Computed values

m-HfO2, pair made of a carbon-for-oxygen substitution and a silicon-for-hafnium substitution, 4-coordinate O site, mean O–Hf bond length 2.20 Å, spin-only moments 1 μB (charge -1) and 0 μB (charge -2) by r2SCAN (remark: one charge is never the lowest (negative U); such barriers missed their lab check, and real ones can be far lower) → classical activation energy for electron capture at charge -1, from the CC diagram 0.22 eV, electron capture barrier from Marcus theory (initial charge state -1) 0.21 eV
4H-SiC, pair made of a titanium-for-silicon substitution and an interstitial hydrogen atom, at a cubic (k) Si lattice site, total spin moment 0 μB in the +1 charge state and 1 μB in the 0 charge state by r2SCAN (remark: one charge is never the lowest (negative U); one vibration describes it poorly; the carrier changes its orbital on the way; from an extrapolated curve; such barriers missed their lab check, and real ones can be far lower) → classical activation energy for electron capture at charge +1, from the CC diagram 0.08 eV
hexagonal GaN, pair made of a lithium-for-gallium substitution and a zinc-for-gallium substitution, net spin moment: 2 μB for charge +1, 1 μB for charge 0 by DD-r²SCAN (remark: the carrier changes its orbital on the way; from an extrapolated curve; such barriers missed their lab check, and real ones can be far lower) → classical hole capture barrier at charge 0 from the configuration coordinate diagram 0.00 eV
anatase TiO2 (I41/amd), Cu on Ti's site, net spin 3 μB at charge 0 and 2 μB at charge -1 by DD-r²SCAN (remark: the same atoms are lower as another defect; from an extrapolated curve; such barriers missed their lab check, and real ones can be far lower) → classical activation energy for electron capture at charge 0, from the CC diagram 1.20 eV, electron capture barrier from Marcus theory (initial charge state 0) 0.75 eV
bixbyite In2O3 (Ia-3), Ti on In's site next to a vacancy of In, on the In site with 6 O neighbours at a mean 2.18 Å and the In site with 6 O neighbours at a mean 2.19 Å, net spin 1 μB at charge +1 and 0 μB at charge 0 by r2SCAN (remark: one charge is never the lowest (negative U); a lower electronic state was found; the host also self-traps holes; such barriers missed their lab check, and real ones can be far lower) → classical hole capture barrier at charge 0 from the configuration coordinate diagram 0.00 eV, Marcus barrier for hole capture in charge state 0 0.00 eV
hexagonal La2O3, carbon-for-lanthanum substitution, net spin moment: 2 μB for charge -3, 1 μB for charge -4 by r2SCAN (remark: the same atoms are lower as another defect; such barriers missed their lab check, and real ones can be far lower) → classical activation energy for electron capture at charge -3, from the CC diagram 0.02 eV, electron capture barrier from Marcus theory (initial charge state -3) 0.02 eV
ordered Hf0.5Zr0.5O2 (Pc, No. 7), vacant hafnium site, net spin moment: 1 μB for charge -1, 0 μB for charge -2 by r2SCAN (remark: such barriers missed their lab check, and real ones can be far lower) → classical activation energy for electron capture at charge -1, from the CC diagram 0.76 eV, electron capture barrier from Marcus theory (initial charge state -1) 0.94 eV
Si-I, pair made of zinc on a lattice site and a silicon self-interstitial, net spin moment: 0 μB for charge +2, 1 μB for charge +1 by r2SCAN (remark: it has rearranged away from the named sites; such barriers missed their lab check, and real ones can be far lower) → classical hole capture barrier at charge +1 from the configuration coordinate diagram 0.00 eV, Marcus barrier for hole capture in charge state +1 0.00 eV
2H-AlN, lithium-for-aluminum substitution, total spin moment of 3 μB in the +1 charge state and 2 μB in the 0 charge state, with a metastable structure in the 0 charge state by HISS (remark: the spin is unsure; such barriers missed their lab check, and real ones can be far lower) → classical hole capture barrier at charge 0 from the configuration coordinate diagram 0.00 eV, Marcus barrier for hole capture in charge state 0 0.00 eV
β-Si3N4 (P63/m, No. 176), pair made of a vacant nitrogen site and an interstitial hydrogen atom, N site surrounded by 3 Si atoms averaging 1.74 Å away, m_tot(q = 0) = 0 μB, m_tot(q = -1) = 1 μB, q = 0 not in its ground-state configuration by HISS (remark: one charge is never the lowest (negative U); one vibration describes it poorly; from an extrapolated curve; such barriers missed their lab check, and real ones can be far lower) → classical activation energy for electron capture at charge 0, from the CC diagram 0.13 eV
sinoite (Si2N2O), cobalt-for-silicon substitution, net spin moment: 5 μB for charge 0, 4 μB for charge -1 by DD-r²SCAN (remark: from an extrapolated curve; such barriers missed their lab check, and real ones can be far lower) → classical hole capture barrier at charge -1 from the configuration coordinate diagram 0.41 eV
zinc-blende GaAs (F-43m), Ta on Ga's site, net spin 0 μB at charge +2 and 1 μB at charge +1 by DD-r²SCAN (remark: from an extrapolated curve; such barriers missed their lab check, and real ones can be far lower) → classical activation energy for electron capture at charge +2, from the CC diagram 2.37 eV
zinc-blende GaP (F-43m), Ta on Ga's site, net spin 0 μB at charge +2 and 1 μB at charge +1 by HISS (remark: such barriers missed their lab check, and real ones can be far lower) → classical hole capture barrier at charge +1 from the configuration coordinate diagram 0.05 eV, Marcus barrier for hole capture in charge state +1 0.05 eV
monoclinic Ga2O3, pair made of a calcium-for-gallium substitution and a vacant gallium site, Ga sites with 4 O ligands, mean bond length 1.84 Å, and 6 O ligands, mean bond length 2.00 Å, net spin moment 1 μB when the charge is -1 and 0 μB when it is -2 by HISS (remark: one charge is never the lowest (negative U); the host also self-traps holes; from an extrapolated curve; such barriers missed their lab check, and real ones can be far lower) → classical hole capture barrier at charge -2 from the configuration coordinate diagram 0.23 eV
sapphire (Al2O3), tungsten-for-aluminum substitution, net spin moment: 0 μB for charge -3, 1 μB for charge -4 by HISS (remark: one charge is never the lowest (negative U); an unsure charge correction; one vibration describes it poorly; a lower state was found; such barriers missed their lab check, and real ones can be far lower) → classical activation energy for electron capture at charge -3, from the CC diagram 0.95 eV
low quartz (SiO2), pair made of a germanium-for-silicon substitution and an interstitial sodium atom, total spin moment of 1 μB in the 0 charge state and 0 μB in the -1 charge state, with a metastable structure in the 0 charge state by HSE06 (remark: it has rearranged away from the named sites; one charge is never the lowest (negative U); such barriers missed their lab check, and real ones can be far lower) → classical activation energy for electron capture at charge 0, from the CC diagram 1.00 eV, electron capture barrier from Marcus theory (initial charge state 0) 1.09 eV, Marcus barrier for hole capture in charge state -1 1.27 eV
tetragonal rutile SnO2, aluminum-for-tin substitution, net spin moment: 1 μB for charge 0, 0 μB for charge -1 by HISS (remark: the carrier changes its orbital on the way; from an extrapolated curve; such barriers missed their lab check, and real ones can be far lower) → classical hole capture barrier at charge -1 from the configuration coordinate diagram 0.00 eV
rutile GeO2 (P42/mnm), N on O's site, net spin 0 μB at charge +5 and 1 μB at charge +4, in a metastable form at charge +5 by HISS (remark: it has rearranged away from the named sites; the same atoms are lower as another defect; an unsure charge correction; from an extrapolated curve; such barriers missed their lab check, and real ones can be far lower) → classical activation energy for electron capture at charge +5, from the CC diagram 1.20 eV
zinc-blende SiGe (F-43m), Cu on Si's site, an ordered alloy, net spin 1 μB at charge -2 and 0 μB at charge -3 by r2SCAN (remark: one charge would lose its carrier to a band; from an extrapolated curve; such barriers missed their lab check, and real ones can be far lower) → classical activation energy for electron capture at charge -2, from the CC diagram 0.10 eV